Calculated properties

hexagonal titanium (P6₃/mmc), Sc diffusion via vacancies, substitutional on the Ti site, paired with V_Ti; r2SCAN meta-GGA (remark: a structure wasn't relaxed in its final electronic state); Sc magnetic moment in the lowest-energy configuration 0 Bohr magnetons; ground-state relaxation volume -0.9 Å^3; shortest Sc-Ti distance in the lowest-energy state 2.85 Å
tetragonal-phase HfO₂ (P42/nmc) with substitutional carbon on 3.12% of the anion sublattice and 3.12% of oxygen sites left empty as compensating vacancies, unstrained Hf₃₂C₂O₆₀ supercell; r²SCAN+rVV10 (remark: the tetragonal cell is distorted, and is tetragonal only on average); Hf effective coordination number 6.6; average bond length lav of Hf 2.139 Å; O effective coordination number 3.4; average bond length lav of O 2.138 Å; C effective coordination number 4.0; average bond length lav of C 2.186 Å
clean adatom/rest-atom reconstructed Si(111)-(2×2) after uptake of 7.8 HF/nm², 1.53 nm² surface cell; RPBE//r²SCAN+rVV10 (remark: a rebuilt layer, which a real surface needn't reach; r2SCAN+rVV10 missed its lab check on level shifts); shift of the vacuum level from the unmodified surface, relative to the potential deep in the slab 0.96 eV
aluminum nitride, Zr–B complex (Zr_{Al}–B_{Al}), charge +1, C1 symmetry, local vibrational mode: the 3rd highest of 3 found about its light atoms, mostly of atoms other than the defect's B, in a phonon gap; r2SCAN meta-GGA (remark: its lab check passed, but had no case like this; the structure may be metastable in r2SCAN; the defect has a further local mode, which wasn't calculated); harmonic vibrational frequency 596 1/cm
dmap release from adsorbed Al(dmap)I2, Al(dmap)I2* → AlI₂* + dmap*, on Al-terminated Ni₂Al₃(101̄1), dmap: 1-dimethylamino-2-propoxide; rev-vdW-DF2 (remark: the barrier may be far too high, as the path may not begin at the reactant's lowest pose; DFT didn't follow the whole path; further bonds break past the saddle); d(Al–N) at the transition state for the bond being cleaved 3.22 Å; absolute value of the transition-state imaginary frequency, frozen slab 75 1/cm; net atomic Bader charges summed over the adsorbate in the transition state -1.76 e; ΔE_ZPE‡ for the forward reaction -0.05 eV
H grain-boundary diffusion in fcc Cu along the Σ5 (210)[001] symmetric tilt boundary; DFT (PBEsol) (remark: the same calculation in r2SCAN missed its lab check); Em of interstitial H along [001] 0.23 eV; Em of interstitial H along [12̄0] 0.41 eV
Ir (Fm-3m), triangular 15-atom Ir island on the (111) surface, unreconstructed, one layer high on the crystal's own sites, 6×6 cell, bounded by B steps (triangular microfacets); DFT (PBEsol); energy gain upon relaxation 2.13 eV; mean intra-island bond length 2.623 Å; mean height ⟨h⟩ measured from the clean terrace 2.14 Å
thermal ALD cycle Ti(CH₃)Cl₃ → purge → Si₂Cl₆ → purge → H₂ → purge for Ti₅Si₃ on the Si/Ti-terminated (0001) surface of Ti₅Si₃, doses: 10 Pa for 2 s then 100 Pa for 10 s then 100 Pa for 10 s, with 5 s purges; a mean-field microkinetic model on RPBE//rev-vdW-DF2 (worse than guessing on published processes) (remark: this model missed its lab check; growth from the precursor alone may be false; the model has no sink for the precursor's carbon, so any that stays limits growth; some by-products' volatility is assumed; saturation is unsure, as dense layers rebuild the surface; no growth of Ti5Si3, with solid Ti8C5 favoured; that may be false, as this functional puts deposition too far uphill); net areal density of Si atoms added per cycle at 200 °C 0.0066 atoms/nm²; net areal density of Ti atoms added per cycle at 200 °C 0.011 atoms/nm²
non-centrosymmetric orthorhombic Pca21 Hf₀.₅Zr₀.₅O₂ co-substituted with N on 3.12% of the anion positions and F on 3.12% of the anion positions, at zero stress, single quasirandom Hf₁₆Zr₁₆O₆₀N₂F₂ supercell without domain walls, tensor axes: 1 long axis, 3 along P (P = 0 in fluorite); r2SCAN meta-GGA (remark: not checked against measurements); elastic tensor component C11 373 GPa; elastic tensor component C22 402 GPa; elastic tensor component C33 404 GPa; elastic tensor component C23 134 GPa; elastic tensor component C13 108 GPa; elastic tensor component C12 142 GPa
hydroxylated w-ZnO(0001) with a bridging OH coverage of 5.6 nm⁻², surface Zn atom (bonded to 3 O, and to Br of the adsorbate; 1.1 Å below the adsorbate-free surface's top heavy atom; one of 2 alike) beside the adsorbed product of the step O-H* + SnBr4 → O-SnBr3* + HBr, at a coverage of 0.92/nm²; r²SCAN ΔSCF on r²SCAN+rVV10 geometries (remark: its lab check passed, but had no case like this; the slab has an unscreened polarization field; the slab's own field lowers the top's lines by roughly 0.2 eV against the substrate's; its calibration, in a metal, may not carry over; the product may have lower forms); Zn 2p3/2 core-level binding energy (CLBE, from the surface's pre-adsorption vacuum level, aligned to one measured peak) 1024.53 eV
C interstitial in a metal–insulator–metal stack of amorphous Al₂O₃ with Ru(0001) electrodes, separation of 1.1 Å from the electrode's top atomic plane facing interface 1, areal concentration 10.5×10¹³ cm⁻²; LAK (remark: one site in one model; only its sign was checked against measurements); ΔΦB,n (> 0 when the effective work function increases) 0.05 eV
the reaction 73/5 CuAl(s) + Cu(P(CH3)3)(acac)(g) → 26/15 Cu9Al4(s) + 2/3 Al2O3(s) + 4/3 Al4C3(s) + AlP(s) + 4 CH4(g), acac: acetylacetonate; RPBE//rev-vdW-DF2 (remark: this method missed its lab check, putting depositions too far uphill); ΔE_rxn (electronic) -7.88 eV; reaction free energy at 200 °C with each gas at 1 bar -9.38 eV; reaction free energy at 300 °C with each gas at 1 bar -9.62 eV; reaction free energy at 400 °C with each gas at 1 bar -9.86 eV
bond cleavage in N₂O* yielding N₂* and O* on the (111) facet of Rh after preadsorption of 1.9 C5H4Et per nm², surface cell area 1.57 nm²; rev-vdW-DF2 (remark: this method missed its lab check on clean surfaces' barriers; no saddle was found on the path; the clean surface's cell may differ in width); shift in the gas-referenced energy maximum of the proposed path relative to the clean surface -0.45 eV
zinc telluride, Au interstitial defect (Auᵢ); r²SCAN+rVV10 (remark: this charge state isn't settled); shortest Au–Zn separation, defect charge 0 2.61 Å; shortest Au–Zn separation, defect charge -1 2.56 Å
reaction of the HF₂⁻ anion with Sn(OH)₃–OSn(OH)₃ (model compound for SnO₂) that cleaves the Sn–O linkage in water, 3 additional explicit water molecules, 1 M etchant, pathway in which the metal first binds the incoming group; ωB97M-V/C-PCM//B3LYP-D4 (remark: this method missed its lab check; the change with temperature is unreliable; the metal has fewer neighbors than in many solids, so may react far more easily than its film; the metal may hold too few waters; ωB97M-V's barriers on metals are below measured ones; forms with a further bridge, which can be much lower, were left out); log10 of the Eyring rate constant per bond (s⁻¹) at 80 °C and 1 M etchant 5.3
gaseous MoFCl, name: chlorofluoromolybdenum; binary-encounter-Bethe (BEB) theory on G0W0 levels//ωB97X-D3(BJ) (remark: not checked against measurements); k_ion (Maxwellian electrons, kBT = 2 eV) 3.5e-16 m³/s; k_ion (Maxwellian electrons, kBT = 3 eV) 2.6e-15 m³/s; k_ion (Maxwellian electrons, kBT = 5 eV) 1.6e-14 m³/s; k_ion (Maxwellian electrons, kBT = 10 eV) 7.5e-14 m³/s
HfO₂:Lu (6.25 cat%) in the monoclinic P21/c phase with compensating V_O on 1.56% of sites, epitaxially strained to the (111) plane of the polar phase at +2% biaxial strain, in its own lowest-energy orientation, single Hf₃₀Lu₂O₆₃ SQS; r2SCAN meta-GGA (remark: not checked against measurements); shortest edge length of the pseudo-cubic unit cell 4.964 Å; intermediate pseudo-cubic cell parameter 5.131 Å; largest of the three pseudocubic cell lengths 5.316 Å
ferroelectric orthorhombic hafnium oxide, Sc–Al complex (Sc_{Hf}–Al_{Hf}), charge -1, spin 1/2, about C1 symmetry, nucleus: O with 1 Al at 1.91 Å, 1 Hf at 2.29 Å and 1 Sc at 2.57 Å, with the most spin; HSE06 hybrid DFT (remark: this charge is never the stable one; the electron may be partly the host's own); p-projected spin magnetization within the atom's PAW sphere 0.629 electrons
clean (110) surface of tungsten, C atom (bonded to 2 H, N and C, and to W of the surface) of intact adsorbed Hf(NEtMe)4, at a coverage of 0.67/nm²; RPBE ΔSCF on r²SCAN+rVV10 geometries (remark: its lab check passed, but had no case like this); C 1s core-level binding energy (CLBE, Fermi-level reference, aligned to one measured peak) 285.57 eV
gallium arsenide, S–As complex (S_{As}–As_{Ga}), charge +1, atom: Ga with 1 S at 2.36 Å and 3 As at 2.42 to 2.46 Å, 2.4 Å from the defect; HSE06 ΔSCF on r²SCAN geometries (remark: such values missed their lab check, which had only other elements; one k-point can split like atoms by about 0.3 eV); Ga 2p core-level binding energy shift from the defect-free crystal 0.45 eV
reaction Pt(acac)2(g) + 6 HCOOH(g) → Pt(s) + 16 CO(g) + 13 H2(g), acac: acetylacetonate; rev-vdW-DF2 (remark: this method missed its lab check, putting depositions too far uphill); ΔE_rxn (electronic) 19.97 eV; reaction free energy at 200 °C with each gas at 1 bar 1.76 eV; reaction free energy at 300 °C with each gas at 1 bar -1.30 eV; reaction free energy at 400 °C with each gas at 1 bar -4.38 eV
alpha-Al₂O₃ (R3̄c), bismuth on the aluminum site, +2 charge state, 1 × 10²⁰ defects per cm³, excluding phonon scattering by free carriers; PBEsol (partly with r²SCAN force constants) + T-matrix and Boltzmann transport (remark: the same calculation in r2SCAN missed its lab check on dopants that give free carriers; the defect's scattering is probably a little low); average inverse phonon lifetime due to defects at 2 THz 8.1 ns⁻¹; average inverse phonon lifetime due to defects at 3 THz 230 ns⁻¹; average inverse phonon lifetime due to defects at 4 THz 380 ns⁻¹; average inverse phonon lifetime due to defects at 6 THz 110 ns⁻¹; average inverse phonon lifetime due to defects at 8 THz 130 ns⁻¹; average inverse phonon lifetime due to defects at 12 THz 180 ns⁻¹
RhCl₃* → RhCl₂* + Cl* on Rh-precovered Al/Rh-terminated RhAl(110) (15.8 Rh/nm²), surface cell area 1.01 nm²; harmonic transition-state theory on optB88-vdW//rev-vdW-DF2 (remark: the same calculation in rev-vdW-DF2 missed its lab check on clean surfaces' barriers; the surface itself rearranges; may be too fast, as any rise to the separated fragments isn't counted); log10 of the reaction probability per gas-surface collision at 300 °C 0.0
adsorbate-free cubic-phase TaN(100) with structural distortion, Cl atom (bonded to Ta of the surface; one of 3 alike) of reacted SnCl4 (split into Cl2Sn (on Ta) and 2 × Cl (on Ta)), at a coverage of 0.65/nm²; r²SCAN+rVV10 (remark: the thin slab distorts; the surface is metastable, as it has a lower form; other products may be lower); Cl–Ta bond length to the surface 2.43 Å; height h above the top non-H atom of the adsorbate-free slab 1.9 Å
polar orthorhombic (Pca21) ZrO₂ with Sn on 6.25% of the cation sites, Zr₃₀Sn₂O₆₄ SQS (one configuration), (111) film strained biaxially by 0%, collective polarization reversal, o-t-o path; HSE06 on r²SCAN+rVV10 geometries (remark: not checked against measurements); energy barrier for polarization reversal 37.6 meV per formula unit
cubic dysprosium oxide, substitutional Cr impurity at the Dy site (Cr_{Dy}), at the 8a Wyckoff position with 6 O nearest neighbours, average distance 2.28 Å; r²SCAN with HSE06 band edges (remark: less sure for a partly filled d or f shell; the carriers may be the host's own; a charge may not be stable; the host's gap may be too narrow; this method missed its lab check); (2+/3+) thermodynamic transition level above the valence band edge 0.60 eV; (2+/3+) thermodynamic transition level below the conduction band edge 4.85 eV
gaseous MoSCl3, name: trichlorosulfidomolybdenum; binary-encounter-Bethe (BEB) theory on G0W0 levels//ωB97X-D3(BJ) (remark: not checked against measurements); k_ion (Maxwellian electrons, kBT = 2 eV) 4.6e-16 m³/s; k_ion (Maxwellian electrons, kBT = 3 eV) 4e-15 m³/s; k_ion (Maxwellian electrons, kBT = 5 eV) 2.7e-14 m³/s; k_ion (Maxwellian electrons, kBT = 10 eV) 1.4e-13 m³/s
CH₂(ads) → CH(ads) + H(ads) on Al-terminated D023-ZrAl₃(110); r²SCAN+rVV10//rev-vdW-DF2 (remark: not checked against measurements); ΔE of reaction with adsorbates at infinite separation 0.32 eV
solution-phase equilibrium [Fe(C₂H₄NO₂)(H₂O)₄]⁺ ⇄ [Fe(C₂H₄NO₂)(OH)(H₂O)₃] + H⁺ (solvent: water), ligand, in any protonation state: glycinate; ωB97M-V/SMD//B3LYP-D4 with no outer waters and a literature proton hydration energy (remark: this method missed its lab check; the method's mean absolute error on like measurements is 4.1 log units); pK_a at 25 °C 8.9; ΔG°_rxn(25 °C) 51.0 kJ mol⁻¹
rutile germanium dioxide, substitutional Cd impurity at the Ge site (Cd_{Ge}), most stable configuration of each charge state; HSE06 hybrid DFT (remark: the supercell may bias an open shell's anisotropy; not checked against measurements); lowest eigenvalue of the elastic dipole tensor in charge state 0 (positive for lattice expansion) 12.0 eV; P2 (q = 0), elastic dipole tensor eigenvalue with P1 ≤ P2 ≤ P3 (positive for expansion) 16.0 eV; elastic dipole tensor, max. principal value (q = 0, > 0 for expansion) 22.5 eV
non-crystalline In-Zn oxide of metal composition In:Zn = 1:2, Zn atom (bonded to 4 O; 3.95 Å from the defect) at an O vacancy with one H 4.2 Å away (charge -1; as H on metal; the missing O was bonded to 2 In and 2 Zn; the metals nearest to the vacant site are In at 1.6 Å, Zn at 2.0 Å, Zn at 2.5 Å, In at 3.1 Å and Zn at 3.3 Å); HSE06 on r²SCAN geometries (remark: such values missed their lab check; a learned potential made the glass; it may ionize in a larger cell; metals trap two of the electrons, and in HSE06 such forms are almost never as stable as charge +1); ⁶⁷Zn C_Q 20.1 MHz
ZrO₂:(Ba,Ta) in the polar Pca2₁ phase, on 6.25% and 12.5% of cation sites respectively, 0 GPa, one Zr₂₆Ta₄Ba₂O₆₄ quasirandom supercell, lowest of the unconstrained ferroelectric switching paths found, 32 formula units; DFT (PBEsol) (remark: not checked against measurements); energy barrier for polarization reversal 9.4 meV per formula unit